Calculated properties

cobalt manganese oxide Co$_2$Mn$_4$O$_{11}$ in C2/c; r²SCAN+U; energy of a vacancy of O in a face 1.67 eV
NaLiSc$_2$Hf$_4$S$_{12}$ in Cm; r²SCAN; bulk modulus 31 GPa
intermetallic Y$_2$RuCu in Fm$\bar{3}$m, (111) surface plane; r²SCAN (remark: on (111), C next to Y, H to Ru and Y); barrier to splitting gaseous CH4 in r2SCAN 0.73 eV; barrier to splitting adsorbed CH4 in r2SCAN 0.93 eV; transition-state energy for splitting CH4 in r2SCAN 0.73 eV; energy of CH4's fragments side by side in r2SCAN -0.20 eV
Rb$_2$TlPt$_3$Ir$_3$B$_7$N$_7$Te$_{12}$ in P3; HSE06; calculated band gap 0.5 eV